Simulation summary

DFT (PBEsol) predicts that Sn substituting for Ga in AuGa2 (Fm-3m) (1 in 16) (remark: doubtful) has a density of states within about 0.4 eV of the Fermi energy of 0.294 states/eV per atom.
DFT-LDA gives TaGe2 (P3212) a density of states within about 0.4 eV of the Fermi energy of 0.323 states/eV per atom.
DFT-LDA predicts that GeSiN2 (I-42d) has a density of states within about 0.4 eV of the Fermi energy of 0.108 states/eV per atom.
DFT (PBE) gives HfWN2 (P-6m2) a density of states within about 0.4 eV of the Fermi energy of 0.185 states/eV per atom.
r2SCAN meta-GGA predicts that a neutral Fe vacancy defect in FeNiB2 (Pmn21) (32-atom cell) has a density of states within about 0.4 eV of the Fermi energy of 0.385 states/eV per atom.
DFT-LDA gives AlZn3 (P63/mmc) a density of states within about 0.4 eV of the Fermi energy of 0.307 states/eV per atom.
DFT (PBE) gives CoTe2 (Pnnm) a density of states within about 0.4 eV of the Fermi energy of 0.734 states/eV per atom.
DFT (PBEsol) gives Si substituting for P in In2Al2PSb3 (R3m) (1 in 4) a density of states within about 0.4 eV of the Fermi energy of 0.144 states/eV per atom.
optB88-vdW predicts that SrRuO3 (Cmcm) has a density of states within about 0.4 eV of the Fermi energy of 0.685 states/eV per atom.
r2SCAN meta-GGA predicts that a neutral N interstitial in FeSi2 (P4/mmm) (24-atom cell) has a density of states within about 0.4 eV of the Fermi energy of 0.312 states/eV per atom.
DFT (PBE) gives Li2PdIn (F-43m) a density of states within about 0.4 eV of the Fermi energy of 0.386 states/eV per atom.
DFT (PBEsol) predicts that Si2CGe (R3m) has a density of states within about 0.4 eV of the Fermi energy of 0.143 states/eV per atom.
r2SCAN meta-GGA predicts that Si5C4Ge (Imm2) has a density of states within about 0.4 eV of the Fermi energy of 0.076 states/eV per atom.
r2SCAN meta-GGA predicts that RuNi2Si3 (P-4m2) has a density of states within about 0.4 eV of the Fermi energy of 0.599 states/eV per atom.
DFT (PBEsol) predicts that HgIn2 (I4/mmm) has a density of states within about 0.4 eV of the Fermi energy of 0.433 states/eV per atom.
revTPSS predicts that a neutral Ge vacancy defect (next to 1 Si and 8 Ta) in Ta10Ge3Si3 (Fmm2) (32-atom cell) has a density of states within about 0.4 eV of the Fermi energy of 0.365 states/eV per atom.